{"compound": "diamond cubic Si", "space_group": "Fd-3m, No. 227", "system": "B substitutional (B_Si), q = -1, without phonon-carrier scattering", "method": "HSE06 (partly with r2SCAN force constants) + T-matrix and Boltzmann transport", "remark": "the same calculation in r2SCAN missed its lab check on dopants that give free carriers", "defect concentration for a 10% reduction in lattice thermal conductivity at room temperature [per cm³]": 3.2e+19, "defect concentration for a 50% reduction in lattice thermal conductivity at room temperature [per cm³]": 7.3e+20}
{"compound": "zinc-blende GeSi", "space_group": "F-43m", "system": "Al on Ge's site, ordered model, charge -1, no free-carrier scattering", "method": "PBEsol (partly with r2SCAN force constants) + T-matrix and Boltzmann transport", "remark": "the same calculation in r2SCAN missed its lab check on dopants that give free carriers; the real, disordered material conducts heat much less well", "defect concentration for a 10% reduction in lattice thermal conductivity at room temperature [per cm³]": 2.2e+19, "defect concentration for a 50% reduction in lattice thermal conductivity at room temperature [per cm³]": 2.8e+20}
{"compound": "wurtzite ZnO", "space_group": "P6₃mc, No. 186", "system": "Sc-for-Zn substitution (Sc_Zn), +1 charge state, excluding phonon scattering by free carriers, isotropic average", "method": "HSE06 (partly with r2SCAN force constants) + T-matrix and Boltzmann transport", "remark": "the same calculation in r2SCAN missed its lab check on dopants that give free carriers; the defect's scattering is probably a little low", "defect concentration for a 10% reduction in lattice thermal conductivity at room temperature [per cm³]": 7.5e+19}
{"compound": "zincblende InP", "system": "Se-for-P substitution (Se_P), q = +1, without phonon-carrier scattering", "method": "r2SCAN + T-matrix and Boltzmann transport", "remark": "this method missed its lab check on dopants that give free carriers; the defect's scattering is probably a little low", "defect concentration for a 10% reduction in lattice thermal conductivity at room temperature [per cm³]": 6.5e+18, "defect concentration for a 50% reduction in lattice thermal conductivity at room temperature [per cm³]": 1.2e+20}